orthorhombic Pb4CaS5(001) (Immm, No. 71), 10.4 Å film by SG4 -> IP 4.19 eV
monoclinic TaTiO4(010) (P21/c, No. 14), 9.4 Å film by GGA-PBEsol (remark: doubtful) -> IP 4.44 eV
monoclinic MoWSSe3 (P21/m, No. 11), 2D sheet, 2 layers by optB86b-vdW -> IP 5.09 eV
rhombohedral Zn3Hg2Se2Te3(11-20) (R3m, No. 160), 4.3 Å film by HISS -> IP 6.16 eV
tetragonal SnCdRb2Te4(100) (I-42m, No. 121), 4.4 Å film by HSE -> IP 5.73 eV
Ga2AlAs3 (P31m), (10-10) surface, 12.0 Å film by r²SCAN -> IP 5.39 eV
tetragonal MgKRbH4(100) (I4mm, No. 107), 8.1 Å film by r2SCAN+rVV10 -> IP 3.62 eV
tetragonal CsBr2(110) (I4/mmm, No. 139), 3.4 Å film by HISS+SOC -> IP 6.43 eV